With r2SCAN shifted to the HSE06 gap, we obtain for Ca<sub>4</sub>TcN<sub>5</sub> (I4, #79) a n(E ⊥ c) at 589 nm of 5.04 and a real part of the refractive index for E ∥ c at 589 nm of 2.86. With r2SCAN meta-GGA, we obtain for Sc<sub>6</sub>AlAs<sub>2</sub> (P-62m, #189) a reflectance (λ = 450 nm) of 34 %, a reflectance (λ = 550 nm) of 42 %, a reflectance (λ = 633 nm) of 52 % and a reflectance (λ = 650 nm) of 52 %. With r2SCAN meta-GGA, we obtain for YRhGe (Pnma, #62) a volume of 18.7 Å^3/atom. With r2SCAN meta-GGA, we obtain for Ti<sub>5</sub>TaC<sub>6</sub> (C2/m, #12) an average interband contribution to Im(ε) in the 800–2500 nm range of 9.1. Calculations on Li<sub>2</sub>ZrP<sub>2</sub> (P-3m1, #164) with r2SCAN meta-GGA yield a (V<sub>xx</sub> − V<sub>yy</sub>)/V<sub>zz</sub> at the P site of 0.00. With r2SCAN meta-GGA, we obtain for LiTl<sub>3</sub>Te<sub>2</sub>S<sub>6</sub> (C2/m, #12) an average partial charge on lithium by Bader partitioning of 0.91 e, an average partial charge on thallium by Bader partitioning of 0.60 e, an average partial charge on tellurium by Bader partitioning of 1.25 e and an average partial charge on sulfur by Bader partitioning of -0.87 e. Calculations on CaSnCl4 (C2/m) with r2SCAN+rVV10 yield an enthalpy of formation of -1.95 eV per atom. Calculations on Ti<sub>3</sub>VGa<sub>2</sub> (Cmmm, #65) with r2SCAN meta-GGA yield an unscreened Drude plasma frequency ħω_p of 2.72 eV, a minimum unscreened ħω_p over polarizations of 2.62 eV, a lowest-energy plasmon of 17.17 eV, a fraction of incident sunlight absorbed by an opaque specimen of 45 %, a luminous transmittance T<sub>lum</sub> for a 10 nm thin film of 22 % and a hyperbolic window width of 0.00 eV. Calculations on Sr<sub>3</sub>Mg<sub>4</sub>Sn<sub>4</sub> (Immm, #71) with r2SCAN meta-GGA yield a bulk modulus B of 42 GPa. Calculations on C<sub>14</sub>H<sub>13</sub>NO<sub>6</sub>Zn (P-1, #2) with r2SCAN+rVV10 yield a C<sub>24</sub> of 6.0 GPa, a C<sub>25</sub> of 13.9 GPa, a C<sub>26</sub> of -13.5 GPa, a C<sub>34</sub> of -0.3 GPa, a C<sub>35</sub> of 34.8 GPa and a C<sub>36</sub> of -9.9 GPa. Calculations on anti-CdI2-type Ta<sub>2</sub>C with r2SCAN meta-GGA yield an average partial charge on tantalum by Bader partitioning of 1.00 e and an average partial charge on carbon by Bader partitioning of -2.01 e. Calculations on Yb3AuO6 (P-1) with r2SCAN meta-GGA yield a spacing between the uppermost valence band and the next one of like spin of 0.00 eV. Calculations on Sc4NiAu2Zn (R-3m) with r2SCAN meta-GGA yield an enthalpy of formation of -0.63 eV per atom. With r2SCAN meta-GGA, we obtain for YAlSn2 (P4/mmm) a hyperbolic window width of 0.00 eV and an average interband contribution to Im(ε) in the 800–2500 nm range of 52. With r2SCAN meta-GGA, we obtain for Sr<sub>2</sub>YS<sub>3</sub> (P-3m1, #164) a volume of 24.9 Å^3/atom. With r2SCAN meta-GGA, we obtain for Pd7O8 (Pm-3) a volume of 12.2 Å^3/atom.